Computed values

Au4KRb2Cs (R-3m) was studied in r²SCAN, where its r²SCAN bandgap excluding SOC equals 0.60 eV.